Simulation summary

Formula; Symmetry; System; Method; Remark; Isotropic hyperfine parameter a(⁶⁹Ga) [MHz]; Ga-69 dipolar hyperfine constant A_dip (A∥ = A_iso + 2A_dip) [MHz]
beta-Ga2O3; -; Ge_Ga–V_Ga center, charge 0, spin 1, on the Ga site with 4 O at a mean 1.84 Å and the Ga site with 4 O at a mean 1.84 Å, about C2h symmetry, nucleus: Ga with 6 O at 1.92 to 2.11 Å, 3.47 Å from the atom with the most spin, mean of 2 alike; PBEsol on HSE06 geometries; the isotropic part lacks core polarization; -2.74; 0.18
ZB GaAs; -; V_As center, charge 0, spin 1/2, about Cs symmetry, nucleus: Ga with 4 As at 2.45 to 2.46 Å, 4.14 Å from the atom with the most spin, mean of 2 alike; hybrid DFT (HSE06); "this charge is never the stable one; the isotropic part lacks core polarization"; 140; 6.22
InGaZnO4; P2/m, No. 10; V_In–H_i center, Ga and Zn ordered in rows, charge -1, spin 1/2, on the In site with 6 O at a mean 2.19 Å, about Cs symmetry, nucleus: Ga with 5 O at 1.87 to 2.17 Å, 4.8 Å from the atom with the most spin, mean of 2 alike; DD-PBE0 on HSE06 geometries; the isotropic part lacks core polarization; -3.02; 0.21
zinc blende GaP; -; V_Ga center, charge -1, spin 1, about C3v symmetry, nucleus: Ga with 4 P at 2.36 to 2.37 Å, 4.61 Å from the atom with the most spin, mean of 3 alike; r²SCAN on HSE06 geometries; "the isotropic part lacks core polarization; in a test radical the isotropic part was over 25% off the all-electron value"; -5.67; -0.19
wurtzite GaN; P6_3mc, No. 186; Li_Ga center, charge 0, spin 1, about Cs symmetry, nucleus: Ga with 4 N at 1.91 to 1.96 Å, 3.84 Å from the atom with the most spin, mean of 2 alike; r²SCAN on HSE06 geometries; "the isotropic part lacks core polarization; in a test radical the isotropic part was over 25% off the all-electron value"; -11.5; 0.93